## niobium tin sulfide (NbSn2S6) (P-3m1), at 3 GPa
rev-vdW-DF2 results
atomic volume: 20.2 A^3/atom